Simulation summary

| crystal | space group | method | formation energy [eV per atom] |
|---|---|---|---|
| SnNiF6 | R-3 | HSE06 | -2.56 |